Computed values

According to r²SCAN, B1 ThC (partner: SrTiO3(001)) has a work of adhesion to SrTiO3(001) by r2SCAN of 3.10 J/m².